formula	space group	system	functional	remark	result
clean (110) facet of W	-	ZrCl4 adsorbed, 1.13 nm² cell	transition-state theory on optB88-vdW//r2SCAN+rVV10	not checked against measurements; the adsorbed molecule has a nearly broken bond	activation energy of non-dissociative desorption at 250 °C (Arrhenius) 2.79 eV; log10 of the molecular desorption rate constant in s⁻¹ at 150 °C -15.6; log10 of the molecular desorption rate constant in s⁻¹ at 250 °C -9.2; log10 of the molecular desorption rate constant in s⁻¹ at 350 °C -4.9; log10 of the molecular desorption rate constant in s⁻¹ at 450 °C -1.8
gaseous CHFBr	-	name: bromofluoromethyl radical	ωB97X-D3(BJ)	-	harmonic wave number ν̃ of vibration 1 of 6 in order of increasing energy 343 1/cm; harmonic wave number ν̃ of vibration 2 of 6 in order of increasing energy 659 1/cm; harmonic wave number ν̃ of vibration 3 of 6 in order of increasing energy 774 1/cm; harmonic wave number ν̃ of vibration 4 of 6 in order of increasing energy 1197 1/cm; harmonic wave number ν̃ of vibration 5 of 6 in order of increasing energy 1299 1/cm; harmonic wave number ν̃ of vibration 6 of 6 in order of increasing energy 3199 1/cm
clean TiN(100)	-	reaction Mo(C6H6)2 → C12H11Mo* + H* (by C-H scission, on the surface's metal atoms) at a full inhibitor layer of bis(dimethylamino)dimethylsilane (bound by SiMe2(NMe2)2 → SiC4H12N* + C2H6N*; 1.1 per nm²), less one molecule per cell,, 1.78 nm² cell, gas at 10 Pa	transition-state theory on r2SCAN+rVV10	not checked against measurements; its electronic state is in doubt; with estimated vibrations	E_a(from adsorbed state, 250 °C) in the Arrhenius rate law 1.47 eV; log10 of the prefactor of the reaction from the adsorbed state in s⁻¹ at 250 °C 12.7; log10(k/s⁻¹) from the adsorbed state at 250 °C -1.4; log10 of the back-reaction rate constant in s⁻¹ at 250 °C 2.8
oxygen vacancy with incorporated nitrogen near the interface of amorphous SiO2 on amorphous InGaZnO4, model 2	-	0.5 Å into the amorphous SiO2 from interface 2	HISS	one site in one model; shallow levels aren't counted; includes a wider rearrangement of the stack	stable charge state at the a-InGaZnO4 VBM 3 e; stable charge state with the Fermi level at the conduction band minimum of a-InGaZnO4 -1 e
low-density non-crystalline InGaZnO4 (mass density 5.53 g/cm³)	-	O atom (bonded to 3 In and 1 Zn; 3.06 Å from the defect) at an O vacancy holding one H (charge -1; as H on metal; the missing O was bonded to 1 In, 1 Ga and 1 Zn; nearest metals Zn at 1.8 Å, In at 2.4 Å, Ga at 2.8 Å, In at 2.9 Å and Zn at 3.0 Å)	r²SCAN	such values missed their lab check; a learned potential made the glass; metals trap two of the electrons, and in HSE06 such forms are almost never as stable as charge +1; includes a lasting rearrangement of the glass	¹⁷O NMR quadrupolar coupling parameter C_Q -1.38 MHz; electric-field-gradient (EFG) asymmetry η 0.35
indium mononitride	#186	tin on an indium site at an I1-type (0001) stacking fault, charge +1	r²SCAN	-	Bader charge of Sn at the site nearest the fault plane 1.99 e; nearest-neighbor distance of Sn on the site nearest the fault plane 2.087 Å; Bader charge on Sn in the bulk-like region far from the fault 2.00 e; nearest-neighbor distance of Sn far from the fault 2.087 Å
gaseous PdCp(allyl)⁺	-	doublet, cation of: (allyl)(cyclopentadienyl)palladium	ωB97X-D3(BJ)	-	length of the shortest bond between central Pd and ligand C 2.139 Å; longest center-to-ligand Pd–C distance 2.294 Å; Cp-Pd-allyl angle 168 degrees
a-Ga-Zn-O (cation ratio Ga:Zn = 1:5)	-	Zn atom (bonded to 4 O; 3.17 Å from the defect) at interstitial H (charge +1; as a hydroxyl; nearest metals Zn at 2.3 Å, Zn at 2.4 Å, Zn at 2.5 Å, Zn at 2.7 Å and Zn at 3.0 Å)	HSE06 on r2SCAN geometries	such values missed their lab check; a learned potential made the glass; the sign means little, as η is near 1	zinc-67 quadrupolar coupling C_Q 23.6 MHz
tetragonal BaTiO3	P4mm	interstitial Mo	DD-RSH-CAM	the perfect host is probably unstable at 0 K; a lower state may be missing; a further charge may be stable; this method missed its lab check	maximum stable charge state 6 e; lowest thermodynamically stable charge state 0.00 e
a Si vacancy near the interface of Si4O5N2 on Si(001)	-	8.9 Å into the Si from interface 2, at a site bonded to 4 Si	r²SCAN	one site in one model; shallow levels aren't counted; a nearby site is lower; a lower state of another sort isn't counted; a broken-symmetry spin state	ground-state charge state in the p-type limit (E_F at the Si VBM) 0.00 e; stable defect charge at the n-type limit of the Si gap (E_F = E_CBM) -1 e
distorted, bare (100) slab of cubic TaN	-	surface Ta atom (bonded to 5 N, and to N of the adsorbate; 0.6 Å below the adsorbate-free surface's top heavy atom) beside intact adsorbed SiMe3(NHSiMe3), coverage 0.65 per nm²	r2SCAN ΔSCF on r2SCAN+rVV10 geometries	its lab check passed, but had no case like this; the thin slab distorts; the surface is metastable, as it has a lower form; the slab is probably too thin, so it may be 0.4 eV off; at best metastable, as a reacted form is lower	E_B(Ta 4f7/2) − E_B(substrate Ta 4f7/2) 0.02 eV; Ta 4f7/2 XPS shift due to initial-state effects, measured from the substrate's own peak -0.03 eV; final-state relaxation term in BE(Ta 4f7/2) − BE(substrate Ta 4f7/2) 0.05 eV
Ru(cyclo[CCHCHCHCHCH])(chd) adsorbed on Ru(0001) precovered with 2.5 CN per nm²	-	1.59 nm² cell, chd: 1,3-cyclohexadiene	optB88-vdW//rev-vdW-DF2	the same calculation in rev-vdW-DF2 missed its lab check on clean surfaces	reaction energy of formation from solid ruthenium, gaseous CH4 and gaseous H2 9.49 eV; change in adsorption energy relative to the clean surface (positive = weaker binding) -0.71 eV
amorphous In-Ga-Zn oxide (In:Ga:Zn = 2:1:3)	-	O atom (bonded to 1 In, 1 Ga and 1 Zn; 3.78 Å from the defect) at an O vacancy holding one H (charge -1; as H on metal; the missing O was bonded to 2 In, 1 Ga and 1 Zn; nearest metals In at 2.1 Å, Zn at 2.1 Å, Ga at 2.1 Å, In at 2.2 Å and Zn at 3.3 Å)	HSE06 on r2SCAN geometries	such values missed their lab check; a learned potential made the glass; metals trap two of the electrons, and in HSE06 such forms are almost never as stable as charge +1; includes a lasting rearrangement of the glass	¹⁷O NMR quadrupolar coupling parameter C_Q 5.32 MHz
interstitial N atom in the subsurface layers of the Al/Sc-terminated Al3Sc(111) slab	-	the most weakly bound atom of an adsorbed layer of 4.6 N atoms/nm² (4 per cell), with the others left on the surface, most stable site up to 2.15 Å deep	rev-vdW-DF2	-	Δz of N from the topmost clean-surface atoms (positive outward) -1.55 Å; minimum N–Al interatomic distance 1.92 Å; minimum N–Sc interatomic distance 2.14 Å; r(N···N) to the closest other N in the layer 2.93 Å; partial charge on N from Bader analysis -2.30 e
the reaction CH2CC* → CHCC* + H* on Si-terminated NbSi2(10-12)	-	-	r2SCAN+rVV10//rev-vdW-DF2	not checked against measurements; the surface itself rearranges	ΔE_r (each adsorbed species calculated separately) -0.19 eV
electron-induced dipolar dissociation of gaseous SeOF3 into O⁻ and SeF3⁺	-	-	CCSD(T)//ωB97X-D3(BJ)	not checked against measurements	thermochemical threshold at 0 K 9.95 eV
gas-phase dissociation Rh(EtCp)(cod)⁻ → Rh(cod)⁻ + EtCp	-	cod: 1,5-cyclooctadiene	ωB97M-V//ωB97X-D3(BJ)	not checked against measurements; a ground state's spin is unsure; the ion is at best metastable	reaction energy for dissociation at 0 K 3.64 eV
Re at the Σ9 (114)[1-10] symmetric tilt grain boundary in bcc Mo	-	substituting for Mo 1.9 Å from the boundary plane, one solute atom per 0.84 nm²	r²SCAN	this method missed its lab check	energy change on moving the solute from a substitutional site in bulk Mo to the segregation site -0.16 eV
gas-phase reaction Ru(C6H6)(C4H6) → Ru(C4H6) + C6H6	-	C4H6: butadiene	r2SCAN-D4//PBE0-D3(BJ)	not checked against measurements	bond strength as the dissociation enthalpy at T = 298 K 305.0 kJ/mol
mono-F-terminated Si(100)-(2×1) (one F bonded to each dimer atom)	-	etch step (*Si)2(*SiF)GeF + HF(g) → (*Si)(*SiF)GeF2 + *SiH (HF breaking the Ge-Si back bond; Ge in place of the reacting Si atom), 1.18 nm² cell	r2SCAN+rVV10	this method missed its lab check on barriers	ΔE‡ relative to the adsorbed state 1.83 eV; transition-state energy relative to the separated reactants 1.25 eV; reverse reaction barrier 1.26 eV
diamond-cubic germanium	#227	substitutional O atom, net spin 0 μB at charge 0 and 1 μB at charge -1	HISS	it has rearranged away from the named sites; such values missed their lab check	vertical emission energy for radiative electron capture at charge state 0 0.50 eV; vertical excitation energy from the defect level to the CBM, initial charge state -1 0.75 eV; vertical transition energy for radiative hole capture, initial charge state -1 0.31 eV; vertical excitation energy from the VBM to the defect level, initial charge state 0 0.56 eV
product complex of the gas-phase ligand exchange Ti(CH3CH(CH3)O)4 + AlH3 → TiH(CH3CH(CH3)O)3 + AlH2(CH3CH(CH3)O)	-	singlet	ωB97X-D3(BJ)	-	entropy with respect to the infinitely separated reactants (298 K, 1 bar) -163.7 J/(mol K); length of the additional O-Al bond between the two reactants 1.83 Å; Mayer bond order of the additional O–Al bond between the two reactants 0.64; q_Hirshfeld (first reactant fragment) 0.16 e
a-HfO2 (6.7 OH/nm²)	-	inhibitor layer of butylphosphonic acid (bound by BuPO3H2 + OH* → PC4H10O3* + H2O), 1.19 nm² cell, 0.8 molecules per nm²	r2SCAN+rVV10	one patch of a glass that a learned potential made; sensitive to the site; some protons have moved	mean surface-adsorbate O-Hf bond length 2.04 Å; mean Bader charge summed over the atoms of a molecule's largest adsorbed fragment -1.45 e; change in cell dipole moment relative to the uninhibited surface, positive with the positive end outward 0.02 e Å
gas-phase negative ion formation via e⁻ + SiCl2(C2H4) → SiCl(C2H4)⁻ + Cl	-	-	ωB97M-V//ωB97X-D3(BJ)	not checked against measurements	thermochemical threshold at 0 K 2.28 eV